Calculated properties

| Crystal | Space group | Theory | Remark | Computed energy gap [eV] |
|---|---|---|---|---|
| C10H12AgF4N2NbO3 | Cmme | HSE | - | 3.19 |
| BaAc2MnS5 | I4/mcm | HSE | - | 2.61 |
| (VO)2(SeO3)3 | P21/c | r²SCAN | - | 2.20 |
| RbHg2GaF8 | P-1 | HSE | - | 4.06 |
| C8H15ClFNO4 | P-1 | HSE | - | 6.25 |
| RbK3Au2Sb2 | Pm | HSE | - | 1.47 |
| K3NaIn2Br6 | C2/m | HSE | - | 3.57 |
| Sc2ZrS3 | P63/mmc | HSE | - | 0.00 |
| (NHXeSF5)(AsF6) | P-1 | r2SCAN+rVV10 | - | 3.11 |
| Sm3Si6N11 | P4bm | HSE | 4f levels left out | 4.19 |
| Sr2PdCuIn4 | Amm2 | r²SCAN | - | 0.00 |
| Ni2TeS | I-42d | HSE | - | 0.00 |